Computed values

Compound  Symmetry  Theory  Result
C16H16Cl4N2O6U  P-1  r2SCAN+rVV10  elastic tensor component C45 -3.2 GPa; elastic tensor component C46 -1.4 GPa; elastic tensor component C56 -1.5 GPa
In2Eu5Sb6  Pbam  r2SCAN+rVV10  imaginary part of the interband dielectric function at 3 eV 17; imaginary part of the interband dielectric function at 5 eV 8.0
BaFeRuO6  P312  r2SCAN+U  shear modulus μ 26.7 GPa; Young modulus 71.9 GPa; lateral contraction ratio ν 0.35; calculated density 4.93 g/cm³; inverse volume compressibility 68.5 GPa; AU 3.2
SrIrTeO6  P312  r²SCAN  pressure coefficient of the band gap dE_g/dP -4.3 meV/GPa; calculated band-gap deformation potential dE_g/d ln V 0.40 eV; calculated dE_g^dir/d ln V 0.13 eV; relative change in magnetic moment per unit volumetric strain, (dM/M)/(dV/V) 0.10; inverse volume compressibility 94.0 GPa